| crystal | symmetry | method | bulk modulus [GPa] |
|---|---|---|---|
| KC2N2I | C2/m | GGA-PBEsol | 11 |